Ge₂P₂Te, 2D sheet by r2SCAN+D3(BJ) => D(E) averaged from about 0.2 eV below to about 0.2 eV above E_F 0.354 states/eV per atom
tin diselenide, 2D sheet, two layers, turned 180°, Se over Se by r2SCAN+D3(BJ) => E_vac − E_CBM 5.32 eV
zirconium disulfide, 2D sheet, two layers, turned 180°, S over S by SevenNet-0+D3(BJ) (machine-learned potential) => bilayer binding energy 0.257 J m⁻²
SrBaHfSnO₆ (space group P4mm), 1 + 1 superlattice by HSE06@PBE => theoretical E_gap 4.59 eV